DFT results

At the r²SCAN ΔSCF level, an O atom (neighbours Zn at 1.92 Å (which has 3 O), Zn at 1.95 Å (4 O), Zn at 2.05 Å (5 O), In at 2.16 Å (6 O); 2.74 Å from the defect) at interstitial H (charge -1; as H on metal; nearest metals Zn at 1.7 Å, In at 1.8 Å, Ga at 2.5 Å, Zn at 3.3 Å and Zn at 3.3 Å) in non-crystalline InGaZnO₄ formed by cooling at 270 kelvin per picosecond (remark: not checked against measurements; a learned potential made the glass; usually not the lowest form at this charge; without the cell's charged background, about 0.2 eV higher per unit of positive charge) shows a core-electron binding energy shift ΔCEBE of O 1s from the O mean in the defect-free film of -0.22 eV.